First-principles data

the gas-phase dissociation CFBr⁻ → CBr⁻ + F
functional: ωB97M-V//ωB97X-D3(BJ)
remark: not checked against measurements
fragmentation energy at 0 K: 4.88 eV

reaction MoH2(EtCp)2(g) + 14 H2O2(g) → Mo(s) + 14 CO2(g) + 24 H2(g)
functional: r²SCAN+rVV10//rev-vdW-DF2
remark: this method missed its lab check, putting depositions too far uphill
ΔE_elec of reaction: -33.97 eV
reaction free energy at 200 °C with each gas at 1 bar: -51.37 eV
reaction free energy at 300 °C with each gas at 1 bar: -54.07 eV
reaction free energy at 400 °C with each gas at 1 bar: -56.81 eV